Calculated properties

At the r2SCAN meta-GGA level, Be_Al-O_N in w-aluminum nitride (q = 0) shows an average partial charge from Bader analysis of 2 nitrogen atoms 4.0 Å away from the defect center of -2.40 e.

According to BEEF-vdW on rev-vdW-DF2 geometries, an ordered monolayer of the thiol C6HF5S (R-SH → RS* + ½ H2, R = pentafluorophenyl) on (111) face of bare iridium (3.14 × 10¹⁴ molecules/cm², 2 per cell) (remark: not checked against measurements; a thicker slab probably binds a little more strongly; a ring has leant over, and binds through its carbons) has a grafting energy per molecule from the vapour onto the ungrafted surface (favourable when negative) of -1.21 eV.

According to rev-vdW-DF2, a 3-atom Mn cluster on Si(111), with one CH3 on each top Si atom (lowest form found, unreacted with the surface) (remark: the same calculation in r2SCAN+rVV10 missed its lab check; may include a change of the surface itself; rests on an intact structure that is metastable against reacting with the surface) has an average energy per atom needed to remove all atoms of the cluster from the surface to vacuum as free atoms of 0.78 eV.

At the r²SCAN+rVV10 level, the Ni monomer at an A step (square microfacet) on Os(0001) shows an E_step − E_terrace (adatom at the lower step edge) of -1.102 eV.

At the r²SCAN with semicore states level, an O atom (bonded to 3 In at 2.14 to 2.15 Å) in In2O3 with an amorphous structure (undefected host, quenched structure no. 7) (remark: such values missed their lab check; a learned potential made the glass; the sign means little, as η is near 1) shows an oxygen-17 quadrupolar coupling C_Q of 3.42 MHz.

At the RPBE on r²SCAN+rVV10 geometries level, a wurtzite-phase Al0.67Sc0.33N(0001) layer between two molybdenum (110) contacts held at the same potential (8 cation planes thick, ordered alloy with zigzag chains of the rarer cation, bcc Mo strained to fit the film, abrupt single-domain model, polarized from bottom to top, with one N moved from the film's outermost layer into the electrode at the bottom interface, one per 83 Å², neutral cell) (remark: not checked against measurements; includes a change in the film far from the defect; includes a slide or shear of the stack) shows a film-to-electrode N transfer energy ΔE of 1.54 eV.

According to BEEF-vdW + harmonic transition-state theory on rescaled rev-vdW-DF2 geometries and vibrations, nitrogen ingress at the (100) face of rhodium (10.4 N/nm² adlayer (6/cell), weakest-bound atom, subsurface ≤ 2.15 Å deep → 2.15–4.3 Å deep, most stable site of each range, rest on the surface) (remark: not checked against measurements; a whole plane shifted sideways, so it may depend on the slab's size; metastable, as a structure with one of the layer's atoms under the surface lies lower) has a log₁₀ k (T = 200 °C, k in s⁻¹) of 4.9, a log₁₀ k (T = 300 °C, k in s⁻¹) of 6.4 and a log₁₀ k (T = 400 °C, k in s⁻¹) of 7.4.

At the LAK on r²SCAN geometries level, an O atom (bonded to 1 Ga and 2 Zn at 1.88 to 1.95 Å) in non-crystalline Ga-Zn oxide of metal composition Ga:Zn = 1:5 (undefected host, quenched structure no. 5) (remark: such values missed their lab check; a learned potential made the glass) shows an oxygen-17 quadrupolar coupling C_Q of 4.34 MHz.

According to optB88-vdW on rev-vdW-DF2 geometries, an ordered monolayer of the alkyne C10H18 (R-C≡CH → RCC* + ½ H2, R = octyl) on bare RuAl(110) (5.32 molecules per nm², 2 per cell) (remark: not checked against measurements; r2SCAN+rVV10's magnetism here may be an artefact; noisy by about 0.05 eV) has a substrate workfunction (WF) before SAM deposition of 4.91 eV.

According to r²SCAN+rVV10 on rev-vdW-DF2 geometries, an ordered monolayer of the phosphonic acid C12H27O3P (R-PO(OH)2 → RPO3H* + ½ H2, R = dodecyl) on bare CoSi2(111), ending in a Si-Co-Si trilayer (3.28 × 10¹⁴ molecules/cm², 2 per cell) (remark: not checked against measurements) has a grafting energy per molecule from the vapour onto the ungrafted surface (favourable when negative) of -3.04 eV and a substrate workfunction (WF) before SAM deposition of 5.34 eV.

At the harmonic transition-state theory on rev-vdW-DF2 level, the reaction NO* → N* + O* on Al-terminated Ni2Al3(10-11) (remark: this method missed its lab check on barriers) shows a log10(k1/s⁻¹), forward step, T = 200 °C of 12.8, a log10(k1/s⁻¹), forward step, T = 300 °C of 12.8, a log10(k1/s⁻¹), forward step, T = 400 °C of 12.9 and a 300 °C reverse rate constant per site at unit coverages, log10(k/s⁻¹) of -17.9.

At the LC-ωPBE-D3(BJ)/SMD//B3LYP-D4 level, solution-phase (water) cleavage of Si-H in cluster SiH(GeH3)2-H representing SiGe, by H2O aided by NH3 (explicit solvation by 3 further H2O, 1 mol dm⁻³ etchant, associative mechanism as an alternative to the lowest route found) (remark: this method missed its lab check) shows a ΔG‡ at 25 °C (maximum rise in G from the reactants or any prior minimum) of 103.7 kJ/mol.

According to binary-encounter-Bethe (BEB) theory on G0W0 levels//ωB97X-D3(BJ), gaseous IrCl(CO)2 (name: dicarbonylchloroiridium) (remark: not checked against measurements) has a total electron ionization cross section at 70 eV of 15.1 Å², a total electron ionization cross section at 100 eV of 15.0 Å², a total electron ionization cross section at 200 eV of 12.3 Å², a total electron ionization cross section at 500 eV of 7.41 Å² and a total electron ionization cross section at 1000 eV of 4.55 Å².

According to r²SCAN on HSE06 geometries, Mn on Si's site in Si2N2O (Cmc21) (charge 0, spin 3/2, about C1 symmetry, nucleus: Si with 1 O at 1.62 Å and 3 N at 1.70 to 1.73 Å, 3.02 Å from the atom with the most spin) has a Voronoi spin population of the atom of 0.014 electrons.

According to RPBE, hexagonal beryllium oxide (P63mc) (WZ phase) has a cell parameter a of 2.735 Å and a length of lattice vector c of 4.441 Å.

According to r2SCAN meta-GGA, Zn on Hf's site near the interface of amorphous HfO2 on amorphous InGa3Zn2O8 (1.7 Å into the amorphous HfO2 from interface 1, at a site bonded to 6 O, Fermi level at the VBM of amorphous InGa3Zn2O8, against hcp Zn and hcp Hf) (remark: one site in one model; not checked against measurements) has a formation energy of the 0 charge state of 8.66 eV.

According to PBEsol on r²SCAN geometries, a Ca_Rh center in orthorhombic rhodium silicide (Pnma) (remark: not checked against measurements) has a defect formation energy of dissolved Ca, chemical potentials fixed by bulk Ca and bulk Rh of 3.44 eV.

At the transition-state theory on rev-vdW-DF2//r²SCAN+rVV10 level, the ligand transfer O* + POCl3 → O-POCl2* + Cl*, which hands Cl to a top Zn atom (originally bonded to 3 O) on bare wurtzite ZnO(10-10) (1.34 nm² cell) (remark: not checked against measurements) shows a log10(k/s⁻¹) from the adsorbed state at 150 °C of 9.6, a log10(k/s⁻¹) from the adsorbed state at 250 °C of 10.1 and a log10(k/s⁻¹) from the adsorbed state at 350 °C of 10.4.

According to r²SCAN on r²SCAN+rVV10 geometries, a Cl atom (in ClOW; bonded to W, and to W of the surface) of reacted WOCl4 (split into ClOW (on W) and 3 × Cl (on W)) on bare W(110) (coverage 0.88 per nm²) (remark: other products may be lower) has a Bader atomic charge q(Cl) in the electronic ground state of -0.62 e, a QTAIM charge of Cl in the presence of the core hole, including the hole's charge of -0.07 e and a number of electrons gained by the adsorbate on core-hole formation from Bader analysis, which overestimates the charge transfer of 0.76.

At the r2SCAN meta-GGA level, InGaZnO4 (space group R3m) with 1% F substitution on the O sublattice (4.9×10²⁰ cm⁻³) (Ga and Zn on distinct layers, neutral supercell dopants, site coordinated by 1 Ga + 3 Zn, host r2SCAN lattice constants, 3m site symmetry, SOC neglected) (remark: not checked against measurements; another form is close in energy, and other methods may prefer it) shows an impurity scattering potential for electrons (rms matrix element times cell volume) at q = 0.50 Å⁻¹ and 0.80 eV from the conduction band edge of 49 eV Å³.

According to B3LYP-D4/C-PCM, the first transition state in the aqueous cleavage of the Si-Si bond of SiH(OSiH3)2-SiH3 (a cluster model of silicon's native oxide) by water (helped by NH3) (3 further explicit waters, etchant at 1 mol/L, associative path; at this point: Si-O forms and H transfer) has a length of the Si–Si bond to the leaving group of 2.349 Å, an imaginary frequency magnitude of 661 cm^-1, a Si-O distance (forming bond) of 2.061 Å and a ∠(forming bond, bond to LG) of 88 deg.

At the transition-state theory on HSE06-D3(BJ)//r²SCAN+rVV10 with a CCSD(T) cluster correction level, the reaction O-H* + AlMe3 → O-AlMe2* + CH4 (first ligand exchange) on 4H-SiC(0001) passivated by one OH per top Si atom (lateral cell size 0.98 nm²) (remark: r2SCAN+rVV10 missed its lab check on barriers; a lower path may exist; on the hexagonally stacked one of this polytype's two terraces) shows a common logarithm of the reaction rate in s⁻¹ per open site under 1 Torr of reactant gas at 100 °C of 1.2, a common logarithm of the reaction rate in s⁻¹ per open site under 1 Torr of reactant gas at 200 °C of 0.6, a common logarithm of the reaction rate in s⁻¹ per open site under 1 Torr of reactant gas at 300 °C of 0.3, a common logarithm of the reaction rate in s⁻¹ per open site under 1 Torr of reactant gas at 400 °C of 0.1, a log10(k/s⁻¹) from the adsorbed state at 100 °C of 4.7 and a log10(k/s⁻¹) from the adsorbed state at 200 °C of 6.4.

According to HSE06 on r²SCAN geometries, a hydroxyl's H at interstitial H (charge +1) in non-crystalline In-Ga oxide of metal composition In:Ga = 1:1 (remark: such values missed their lab check, which had only other elements; a learned potential made the glass; some sites include a lasting rearrangement of the glass) has a mean abs(C_Q) of ²H over 5 sites where the attached O is coordinated by 3 In of 0.235 MHz and an average absolute value of C_Q(²H) across the 9 O–H sites whose O has 1 In and 1 Ga bonded neighbors of 0.213 MHz.

According to r2SCAN meta-GGA, an extra V atom in amorphous Ti42Si8N50 (relaxed from the largest voids, mean over sites) (remark: a learned potential made the glass) has a V Bader charge at the local minimum of 1.14 e, a volume assigned to vanadium at rest by Bader partitioning of the charge density of 11.0 Å³, a m_V at the local minimum of 0.6 μB and a nearest-neighbor distance of V in the relaxed structure of 1.97 Å.

According to LAK on r²SCAN geometries, an O atom (bonded to 2 Ga and 1 Zn; 3.08 Å from the defect) at an O vacancy (charge 0; the missing O was bonded to 3 Ga; nearest metals Ga at 1.5 Å, Ga at 1.9 Å, Ga at 2.2 Å, Ga at 3.1 Å and Zn at 3.4 Å) in non-crystalline Ga-Zn oxide of metal composition Ga:Zn = 2:1 (remark: such values missed their lab check; a learned potential made the glass; includes a lasting rearrangement of the glass) has an oxygen-17 quadrupolar coupling C_Q of 4.98 MHz.

According to HSE06 ΔSCF on r²SCAN+rVV10 geometries, a Zr atom (in C11H24N3Zr; bonded to 3 N and 5 C, and to O of the surface) of reacted ZrCp(NMe2)3 (turned into C11H24N3Zr (with H from the slab, on O)) on Al2O3 (amorphous, 7.2 surface OH per nm²) (adsorbed at an areal density of 0.45/nm²) (remark: its lab check passed, but had no case like this; one small patch, and a learned potential made the glass; the surface is metastable, as it has a lower form; its calibration, in a metal, may not carry over; other products may be lower; less sure for a transition metal in a compound) has a BE(Zr 3d5/2) relative to E_vac of the surface prior to adsorption (single-line experimental calibration) of 186.28 eV.

According to rev-vdW-DF2, SiH3Cl adsorbed on Ni/Si-terminated NiSi(111) precovered with 1.9 dmap per nm² (1.54 nm² cell, dmap: 1-dimethylamino-2-propoxide) (remark: the layer has a lower arrangement that the search missed) has a Bader net charge Q_ads of -0.30 e, an adsorption-induced work function change of 0.87 eV and a highest harmonic wavenumber of the adsorbate of 2198 cm^-1.

According to HSE06 hybrid DFT, W_Hf-Va_O in HZO (Pc) (polar orthorhombic phase, Hf and Zr in alternate (001) planes, charge +1, spin 1/2, on the O site with 2 Hf and 2 Zr at a mean 2.19 Å, about C1 symmetry, nucleus: Zr with 6 O at 2.06 to 2.23 Å, 3.41 Å from the atom with the most spin) (remark: hardly checked against measurements for such a metal; the isotropic part is numerically unsure by about 3 MHz; the isotropic part lacks core polarization) has a smallest-magnitude principal value of the ⁹¹Zr hyperfine tensor of 12.3 MHz, a zirconium-91 principal hyperfine coupling (intermediate in magnitude) of 13.7 MHz and a zirconium-91 principal hyperfine coupling (largest in magnitude) of 18.7 MHz.

At the r²SCAN+rVV10 level, the etch step (*Ge)2(*GeBr)GeBr + Br(g) → Ge-Br-Ge, with the radical bridging the two atoms whose bond has parted (Br• breaking the Ge-Ge dimer bond) on Ge(100)-(2×1), with one Br on each dimer atom (1.28 nm² cell) (remark: the saddle may be that of another motion) shows a zero-point energy correction to the activation barrier, measured from the initial state of the path of 0.00 eV.

According to PBEsol on HSE06 geometries, Y_Hf-Cu_i in m-hafnium oxide (charge +1, spin 1/2, about C1 symmetry, nucleus: Hf with 7 O at 2.05 to 2.23 Å and 1 Cu at 2.55 Å, 2.55 Å from the atom with the most spin) (remark: hardly checked against measurements for such a metal; the isotropic part lacks core polarization) has a ¹⁷⁷Hf Fermi contact hyperfine interaction of -5.69 MHz and a ¹⁷⁷Hf anisotropic hyperfine parameter b (A∥ = a + 2b) of -0.23 MHz.

At the r²SCAN+rVV10 level, the reaction NMe2* → MeN=CH2* + H* (ligand's decomposition on a metal; following HNMe2 → NMe2* + H) on adsorbate-free Cu(111) (lateral cell area of 0.88 nm²) shows a ZPE correction to Ea of -0.18 eV and a ZPE correction to the reaction energy of -0.11 eV.

At the r²SCAN on r²SCAN+rVV10 geometries level, a C atom (bonded to 3 F, and to Ti of the surface) of intact adsorbed CF3 on bare TiN(100) (coverage 0.86 per nm²) shows a Bader atomic charge q(C) in the electronic ground state of 1.31 e, a QTAIM charge of C in the presence of the core hole, including the hole's charge of 0.68 e and a number of electrons gained by the adsorbate on core-hole formation from Bader analysis, which overestimates the charge transfer of 0.72.